RuNiCu4 [P4/mmm, no. 123]
functional: SevenNet-l3i5 (machine-learned potential)
V/N: 12.0 Å^3/atom

Ga2B2NAs3 [Cm, no. 8]
functional: DFT (PBEsol)
V/N: 15.0 Å^3/atom

Ru7Pd [Im-3m, no. 229]
functional: r2SCAN meta-GGA
V/N: 14.0 Å^3/atom

Zn2AgB [R3m, no. 160]
functional: DFT (PBEsol)
V/N: 13.0 Å^3/atom

NiGeSb [R-3m, no. 166]
functional: DFT (PBEsol)
V/N: 18.9 Å^3/atom

Mg5ZnO6 [P-4m2, no. 115]
functional: r2SCAN meta-GGA
V/N: 14.4 Å^3/atom

ordered BaSe0.5S0.25Te0.25 [Pmmm, no. 47]
functional: rev-vdW-DF2
V/N: 37.8 Å^3/atom

RuAu3 [Pm-3m, no. 221]
functional: r2SCAN meta-GGA
V/N: 16.5 Å^3/atom

ordered Sn0.125Si0.875 [Cm, no. 8], +1.6% biaxial strain in the (001) plane
functional: HSE06 hybrid DFT
V/N: 22.1 Å^3/atom

Ir2PtCuAl4 [C222, no. 21]
functional: rVV10
V/N: 14.4 Å^3/atom

ordered Cd0.75Hg0.25Te [R3m, no. 160], at 0.5 GPa
functional: r2SCAN meta-GGA
V/N: 34.9 Å^3/atom

Sc2NiGa [P4/mmm]
functional: MACE-MPA-0 (machine-learned potential)
V/N: 17.4 Å^3/atom